{"formula": "the first intermediate in the aqueous cleavage of the Si-N bond of Si(NHSiH3)2F-NHSiH3 (a cluster model of silicon nitride) by water (helped by ethylenediamine)", "case": "3 further explicit waters, etchant at 1 mol/L, associative path; at this point: adduct", "xc": "B3LYP-D4/C-PCM", "d(Si–N) for the bond to the leaving group [angstrom]": 1.737, "silicon–oxygen distance in the new bond [angstrom]": 1.883, "angle between the newly bound group and the leaving group at the reaction center [°]": 90}
{"formula": "sixth transition state in the aqueous cleavage of the Si-N bond of Si(NH2)3-N(CH3)SiH3 (a cluster model of SiCN) by HF with H3O⁺", "case": "3 further explicit waters, etchant at 1 mol/L, its parts already together, associative path; at this point: Si-N breaks", "xc": "B3LYP-D4/C-PCM", "d(Si–N) for the bond to the leaving group [angstrom]": 2.758, "modulus of the imaginary frequency ωi [cm⁻¹]": 80}